Calculated properties

At the DFT (r2SCAN) level, RhSi on a BeTe(110) substrate shows an energy per unit interface area of 1.51 J/m^2.

According to DFT (r2SCAN), Pt on an InGaP2(110) substrate has an energy per unit interface area of -1.47 J/m^2.

According to DFT (r2SCAN), Mo3Si on a Si(110) substrate, with segregated In has an energy per unit interface area of 1.30 J/m^2.

According to DFT (r2SCAN), TaNi2 on a c-BN(110) substrate has an energy per unit interface area of 3.82 J/m^2.

At the DFT (r2SCAN) level, Mo2B on 4H-SiC(000-1) shows an energy per unit interface area of 2.40 J/m^2.

According to DFT (r2SCAN), HfGe on ZnO(10-10) has an energy per unit interface area of -1.91 J/m^2.

According to DFT (r2SCAN), Sb on a ZnO(10-10) substrate has an energy per unit interface area of 1.10 J/m^2.

According to DFT (r2SCAN), IrSn on 3C-SiC(001) has an energy per unit interface area of 1.11 J/m^2.

According to DFT (r2SCAN), Ru2Si on an α-Ga2O3(11-20) substrate has an energy per unit interface area of 0.01 J/m^2.

At the DFT (r2SCAN) level, Tb on an AlGaSb2(001) substrate shows an energy per unit interface area of -2.68 J/m^2.

At the DFT (r2SCAN) level, Y5Ge3 on a 6H-SiC(0001) substrate shows an energy per unit interface area of 1.32 J/m^2.

At the DFT (r2SCAN) level, Pd3P on a SiGe(100) substrate shows an energy per unit interface area of 0.23 J/m^2.

At the DFT (r2SCAN) level, Sc2Sb on a GaN(0001) substrate shows an energy per unit interface area of -0.91 J/m^2.

According to DFT (r2SCAN), Au2Bi on a ZnO(0001) substrate has an energy per unit interface area of 0.79 J/m^2.

According to DFT (r2SCAN), Mg2Cu on a 6H-SiC(000-1) substrate has an energy per unit interface area of 1.28 J/m^2.

According to DFT (r2SCAN), ZrC on a 6H-SiC(0001) substrate has an energy per unit interface area of 1.88 J/m^2.

At the DFT (r2SCAN) level, TiSe on a ZnO(10-10) substrate shows an energy per unit interface area of -0.99 J/m^2.

According to DFT (r2SCAN), ZrGa2 on an α-Ga2O3(0001) substrate has an energy per unit interface area of -0.57 J/m^2.

At the DFT (r2SCAN) level, LaPt2 on a GaN(0001) substrate shows an energy per unit interface area of 1.35 J/m^2.

At the DFT (r2SCAN) level, HfMo2 on AlN(0001) shows an energy per unit interface area of 1.73 J/m^2.

According to DFT (r2SCAN), Ti3Pd5 on a ZnO(10-10) substrate has an energy per unit interface area of -1.92 J/m^2.

At the DFT (r2SCAN) level, ScCu on 4H-SiC(000-1) shows an energy per unit interface area of 1.23 J/m^2.

According to DFT (r2SCAN), V2Ga5 on an AlSb(001) substrate has an energy per unit interface area of 1.10 J/m^2.

According to DFT (r2SCAN), Cr on a β-Ga2O3(010) substrate has an energy per unit interface area of 2.05 J/m^2.

At the DFT (r2SCAN) level, BeAu on an AlN(0001) substrate shows an energy per unit interface area of 0.86 J/m^2.

According to DFT (r2SCAN), Ir on an AlGaN2(000-1) substrate has an energy per unit interface area of 1.49 J/m^2.

According to DFT (r2SCAN), ScSn2 on a SiGe(100) substrate has an energy per unit interface area of 0.45 J/m^2.

According to DFT (r2SCAN), ZrGe on a Ge(111) substrate has an energy per unit interface area of 0.60 J/m^2.

At the DFT (r2SCAN) level, PdTe on ZnO(0001) shows an energy per unit interface area of 1.21 J/m^2.

At the DFT (r2SCAN) level, WN on a diamond(100) substrate shows an energy per unit interface area of 1.44 J/m^2.

At the DFT (r2SCAN) level, IrSi on a Si(100) substrate, with segregated Ba shows an energy per unit interface area of 1.10 J/m^2.

According to DFT (r2SCAN), V3Sn on Ge(001) has an energy per unit interface area of 0.46 J/m^2.